Simulation summary

When TlAg₂BaTe₄ [I4mm] is calculated with r2SCAN+rVV10, the cell volume per atom is 30.4 Å^3/atom.